[HSE06 on r²SCAN geometries] β-Ga₂O₃ (space group C2/m) doped with 3.2×10²¹ cm⁻³ Ti (8.33% substitution on the Ga sublattice), periodic supercell, dopant charge state q = 0, site next to 6 O, undoped r2SCAN cell parameters, SOC not included (remark: not checked against measurements): mean energy of the majority-spin Ti d level in the conduction band (above the valence band edge) = 6.32 eV, bottom of the majority-spin Ti d level in the conduction band (above the valence band edge) = 6.07 eV, top of the majority-spin Ti d level in the conduction band (above the valence band edge) = 6.62 eV, filling of the majority-spin Ti d level in the conduction band = 0.0 %, share on Ti of the majority-spin Ti d level in the conduction band = 79 %